DFT results

Calculations on Fm-3m Mg2Si(110) on Fd-3m Ge(110), fit 3 with r2SCAN+rVV10 with HSE06 band edges yield a hole barrier from Mg2Si into Ge of -0.489 eV and an electron barrier from Ge into Mg2Si of -0.622 eV.

Calculations on Pnnm FeP2(010) on Fm-3m PbS(111) with r2SCAN+rVV10 with HSE06 band edges yield a hole barrier from FeP2 into PbS of -1.27 eV and an electron barrier from PbS into FeP2 of -0.0998 eV.

With r2SCAN+rVV10 with HSE06 band edges, we obtain for a film of SrS(100) on SrTiO3(100) a hole barrier from SrS into SrTiO3 of 1.48 eV and an electron barrier from SrTiO3 into SrS of 1.56 eV.

With r2SCAN+rVV10 with HSE06 band edges, we obtain for a film of Na2HgO2(001) on K2HgO2(001) a hole barrier from Na2HgO2 into K2HgO2 of 0.163 eV and an electron barrier from K2HgO2 into Na2HgO2 of -0.333 eV.

Calculations on a film of Ba3MgNb2O9(0001) on CdP2(110) with r2SCAN+rVV10 with HSE06 band edges yield a hole barrier from Ba3MgNb2O9 into CdP2 of -1.92 eV and an electron barrier from CdP2 into Ba3MgNb2O9 of 0.218 eV.

Calculations on a film of CdTe(110) on CaF2(110), coincidence cell 2 with r2SCAN+rVV10 with HSE06 band edges yield a hole barrier from CdTe into CaF2 of 4.23 eV and an electron barrier from CaF2 into CdTe of -3.97 eV.

Calculations on a film of Zn3P2(001) on InP(100) with r2SCAN+rVV10 with HSE06 band edges yield a hole barrier from Zn3P2 into InP of 0.469 eV and an electron barrier from InP into Zn3P2 of 0.258 eV.

With r2SCAN+rVV10 with HSE06 band edges, we obtain for a film of CaCd2Sb2(0001) on BaO(100) a hole barrier from CaCd2Sb2 into BaO of 2.53 eV and an electron barrier from BaO into CaCd2Sb2 of -0.121 eV.

With r2SCAN+rVV10 with HSE06 band edges, we obtain for a film of tetragonal ZrO2(001) on ferroelectric orthorhombic HfO2(100) a hole barrier from ZrO2 into HfO2 of -0.219 eV and an electron barrier from HfO2 into ZrO2 of -0.567 eV.

With r2SCAN+rVV10 with HSE06 band edges, we obtain for C2/m As2Te3(201) on I-4 ZnIn2Te4(100) a hole barrier from As2Te3 into ZnIn2Te4 of 0.299 eV and an electron barrier from ZnIn2Te4 into As2Te3 of -0.482 eV.

Calculations on a film of cubic CuI(100) on Si(100) with r2SCAN+rVV10 with HSE06 band edges yield a hole barrier from CuI into Si of -0.180 eV and an electron barrier from Si into CuI of 1.26 eV.

With r2SCAN+rVV10 with HSE06 band edges, we obtain for a film of NdOCl(001) on Cu2CdGeSe4(001) (remark: 4f levels left out) a hole barrier from NdOCl into Cu2CdGeSe4 of -2.53 eV and an electron barrier from Cu2CdGeSe4 into NdOCl of 2.58 eV.

With r2SCAN+rVV10 with HSE06 band edges, we obtain for a film of SiC(110) [F-43m] on GeS(100) a hole barrier from SiC into GeS of -1.48 eV and an electron barrier from GeS into SiC of -0.943 eV.

With r2SCAN+rVV10 with HSE06 band edges, we obtain for a film of orthorhombic SrZrO3(010) on monoclinic Ga2O3(100) a hole barrier from SrZrO3 into Ga2O3 of -0.0567 eV and an electron barrier from Ga2O3 into SrZrO3 of 1.08 eV.

With r2SCAN+rVV10 with HSE06 band edges, we obtain for a film of GdAlO3(001) on AlInAs2(100) [zincblende (110)], coincidence cell 2 (remark: 4f levels left out) a hole barrier from GdAlO3 into AlInAs2 of -3.26 eV and an electron barrier from AlInAs2 into GdAlO3 of 2.18 eV.

With r2SCAN+rVV10 with HSE06 band edges, we obtain for a film of MgTe2(100) on CuAlTe2(110) a hole barrier from MgTe2 into CuAlTe2 of -0.361 eV and an electron barrier from CuAlTe2 into MgTe2 of -0.730 eV.

Calculations on a film of Ag3PS4(010) on AlP(111)A with r2SCAN+rVV10 with HSE06 band edges yield a hole barrier from Ag3PS4 into AlP of -0.290 eV and an electron barrier from AlP into Ag3PS4 of -0.259 eV.

Calculations on a film of PrN(100) on Lu2O3(100) with r2SCAN+rVV10 with HSE06 band edges (remark: 4f levels left out) yield a hole barrier from PrN into Lu2O3 of 2.59 eV and an electron barrier from Lu2O3 into PrN of -2.71 eV.

Calculations on a film of hexagonal GaN(11-20) on Ba3As2O8(0001) with r2SCAN+rVV10 with HSE06 band edges yield a hole barrier from GaN into Ba3As2O8 of 1.98 eV and an electron barrier from Ba3As2O8 into GaN of -1.09 eV.

Calculations on a film of LaOF(100) on BaSnO3(100), coincidence cell 4 with r2SCAN+rVV10 with HSE06 band edges yield a hole barrier from LaOF into BaSnO3 of -0.180 eV and an electron barrier from BaSnO3 into LaOF of 3.63 eV.

Calculations on a film of TiO2(101) [I4_1/amd] on InF3(01-12) with r2SCAN+rVV10 with HSE06 band edges yield a hole barrier from TiO2 into InF3 of 2.18 eV and an electron barrier from InF3 into TiO2 of -0.670 eV.

With r2SCAN+rVV10 with HSE06 band edges, we obtain for a film of PbTe(110) on LaTaO4(100) a hole barrier from PbTe into LaTaO4 of 3.02 eV and an electron barrier from LaTaO4 into PbTe of -1.60 eV.

Calculations on a film of Ca2Ta2O7(100) on TaON(100) with r2SCAN+rVV10 with HSE06 band edges yield a hole barrier from Ca2Ta2O7 into TaON of 1.47 eV and an electron barrier from TaON into Ca2Ta2O7 of 2.10 eV.

Calculations on P2/c ZnWO4(010) on Ibam Ba2ZnAs2(010), fit 2 with r2SCAN+rVV10 with HSE06 band edges yield a hole barrier from ZnWO4 into Ba2ZnAs2 of -3.34 eV and an electron barrier from Ba2ZnAs2 into ZnWO4 of -0.108 eV.

With r2SCAN+rVV10 with HSE06 band edges, we obtain for a film of RbF(100) on NaLuS2(10-14) a hole barrier from RbF into NaLuS2 of -4.67 eV and an electron barrier from NaLuS2 into RbF of -0.179 eV.

Calculations on a film of cubic LaAlO3(100) on Bi2SiO5(100) with r2SCAN+rVV10 with HSE06 band edges yield a hole barrier from LaAlO3 into Bi2SiO5 of -0.0936 eV and an electron barrier from Bi2SiO5 into LaAlO3 of 1.04 eV.

Calculations on Fd-3m La2Hf2O7(110) on F-43m AlSb(110) with r2SCAN+rVV10 with HSE06 band edges yield a hole barrier from La2Hf2O7 into AlSb of -2.97 eV and an electron barrier from AlSb into La2Hf2O7 of 1.38 eV.

Calculations on a film of InSiTe3(0001) on RbLuS2(0001) with r2SCAN+rVV10 with HSE06 band edges yield a hole barrier from InSiTe3 into RbLuS2 of -0.560 eV and an electron barrier from RbLuS2 into InSiTe3 of -2.92 eV.

With r2SCAN+rVV10 with HSE06 band edges, we obtain for a film of SrF2(111) on Gd3BiO3(20-1) (remark: 4f levels left out) a hole barrier from SrF2 into Gd3BiO3 of -8.70 eV and an electron barrier from Gd3BiO3 into SrF2 of -0.246 eV.

Calculations on a film of KSmS2(10-14) on tetragonal BaTiO3(110), coincidence cell 2 with r2SCAN+rVV10 with HSE06 band edges (remark: 4f levels left out) yield a hole barrier from KSmS2 into BaTiO3 of 2.17 eV and an electron barrier from BaTiO3 into KSmS2 of 1.97 eV.

Calculations on a film of K3P(10-10) on CuInS2(103) with r2SCAN+rVV10 with HSE06 band edges yield a hole barrier from K3P into CuInS2 of 0.924 eV and an electron barrier from CuInS2 into K3P of 0.609 eV.

With r2SCAN+rVV10 with HSE06 band edges, we obtain for P63mc GaN(11-20) on F-43m BeTe(110) a hole barrier from GaN into BeTe of -1.23 eV and an electron barrier from BeTe into GaN of -0.415 eV.